Calculated properties

[PBEsol] Hf3Se5S, sheet (remark: doubtful: the cell and its end members may not have kept one structure): energy of mixing from HfSe2 and HfS2 as such sheets = -0.258 meV/atom